TASK predicts that the (110) surface of YScRuAg (P4mm) (9.3 Å film) (remark: doubtful) has a mean density of states in a window of roughly ±0.2 eV centred on EF of 0.601 states/eV per atom.
r2SCAN meta-GGA gives the (100) surface of Li2RaGeSe4 (I-42m) (7.0 Å film) an ionization potential of 5.97 eV.
r²SCAN+rVV10 gives a neutral O vacancy (5-fold site) in Sr2ScSbO6 (C2/m) (30-atom cell, from the pure elements) a ΔEf of 4.75 eV.
r²SCAN+SOC gives the (001) surface plane of Nb2W (I4/mmm) (14.6 Å slab) a work function Φ of 3.85 eV.
r2SCAN meta-GGA gives SnGeSiC7 (Cm) a mean nearest-neighbour (NN) distance of silicon for a coordination number of 4 of 1.887 Å and a mean nearest-neighbour (NN) distance of carbon for a coordination number of 4 of 1.799 Å.
optPBE-vdW gives the (001) surface plane of BaCaSn (Pnma) (19.1 Å slab) (remark: doubtful: it includes the strain energy of another functional's geometry) a surface energy per unit area of 0.63 J/m2.
DFT (PBEsol) predicts that a (111) surface slab of YbTl3 (ca. 8 Å thick, outermost thallium exchanged for lead) has a ⟨dNN⟩ of 3.322 Å, a vertical distance between the top and bottom atoms of 5.649 Å and a dNN between a substituted site and the rest of the film of 3.329 Å.
PET-OMAD-S (machine-learned potential) gives the (110) surface plane of Ta2S3 (P21/m) (8.6 Å slab) (remark: doubtful: the cell isn't fully relaxed) a surface energy per unit area of 1.62 J/m2.
DFT (PBEsol) predicts that Ta3Mo2Rh (Cmmm) (remark: without LO-TO splitting) has a highest phonon wavenumber at q = 0 (without LO–TO splitting) of 243 cm^-1.
DFT (PBEsol) gives Co3AlSi5 (P-1) a mean density of states in a window of roughly ±0.4 eV centred on EF of 0.479 states/eV per atom.
r²SCAN+SOC predicts that a neutral Mg-on-Zn antisite in MgLaZn2In (I-4m2) (25-atom cell, from the pure elements) (remark: doubtful: it includes the strain energy of another functional's geometry) has a ΔEf of 0.75 eV.
r2SCAN meta-GGA gives Br_Se (site 2 of 3) in a sheet of NiTa2Se6 (sublattice concentration 1/18) a mean density of states in a window of roughly ±0.4 eV centred on EF of 0.199 states/eV per atom.
DFT (PBEsol) gives Mg8Si3GeO16 (Pm) an enthalpy of formation of -2.80 eV per atom.
HSE12 predicts that the (100) surface plane of Cu8Si (I4/mmm) (11.3 Å slab) has a work function Φ of 4.21 eV.
DFT (PBEsol) predicts that the (110) surface of Mn2FeSn (F-43m) (8.4 Å film) has a mean density of states in a window of roughly ±0.2 eV centred on EF of 0.980 states/eV per atom, a spin polarisation of the electronic states near the Fermi level of -2.87 % and a maximum local spin moment of 3.541 Bohr magnetons.
WC predicts that a neutral H interstitial in Ta2VO6 (P-31m) (27-atom cell) has a total magnetic moment per cell of 8.001 Bohr magnetons and a maximum local spin moment of 2.360 Bohr magnetons.